Formula, Symmetry, System, Functional, Remark, Result
"TiN(111), with a full layer of O in the places of the next N, and H on one O in three", -, "reaction O-H* + Hf(NMe2)4 → O-Hf(NMe2)3* + HNMe2 (Hf(NMe2)4 = tetrakis(dimethylamido)hafnium) at a full inhibitor layer of trimethoxy(propyl)silane (bound by Si(nPr)(OMe)3 + H* → SiC5H13O2* + CH4O; 1.8 per nm²), less one molecule per cell,, 1.62 nm² cell", optB88-vdW//r²SCAN+rVV10, not checked against measurements; other bonds change too, reaction energy (from the separated reactants to the separated products) -3.54 eV
the reaction CH3NCH* → CH3N* + CH* on Si-terminated HfSi(210) (axes b < c < a), -, -, rev-vdW-DF2, -, C-N distance in the transition state (breaking bond) 2.01 Å; magnitude of the transition state's imaginary frequency (rigid slab) 522 cm-1; net Bader charge on the adsorbate in the transition state -2.02 e; zero-point correction to the forward barrier -0.09 eV
reaction NHF(g) + e⁻ → NF⁻(g) + H(g), -, -, r²SCAN-D4//ωB97X-D3(BJ), not checked against measurements, thermochemical threshold energy at 0 K 2.97 eV
amorphous InGaZnO4 of low density (5.24 g/cm³), -, "In atom (bonded to 4 O; to 5 O without the defect; 3.75 Å from the defect) at interstitial H (charge -1; as a hydroxyl; nearest metals Ga at 2.4 Å, Zn at 2.5 Å, Ga at 3.1 Å, Ga at 3.6 Å and Zn at 3.6 Å)", DFT-r2SCAN, "such values missed their lab check, which had only other elements; a learned potential made the glass; it may ionize in a larger cell; metals trap two of the electrons, and in HSE06 such forms are almost never as stable as charge +1; includes a lasting rearrangement of the glass", quadrupole coupling C_Q of ¹¹⁵In -266 MHz; field-gradient asymmetry η 0.58
the gas-phase dissociative electron attachment e⁻ + Si2H3 → SiH2Si⁻ + H, -, parent molecule: disilenyl radical, PBE0-D3(BJ)//ωB97X-D3(BJ), not checked against measurements, thermochemical threshold energy at 0 K 0.90 eV
the gas-phase dissociation BH2(OiPr) → BH2 + OiPr, -, -, ωB97M-V//ωB97X-D3(BJ), not checked against measurements, bond dissociation energy at 0 K 6.09 eV
vacancy-compensated Hf-doped zinc-blende AlN (Hf on 12.5% and vacancies on 4.17% of cation sites), -, "no applied stress, one SQS realization with cell contents Al40Hf6N48", DFT-PBEsol, not checked against measurements, energy relative to the wurtzite phase 85.8 meV per formula unit
Al, Fm-3m, "in tension along [110], other stresses relaxed", DFT-r2SCAN, -, "shortest Al-Al distance (among the unstrained crystal's neighbours, at the highest stress) 2.77 Å; longest Al-Al distance (among the unstrained crystal's neighbours, at the highest stress) 3.17 Å"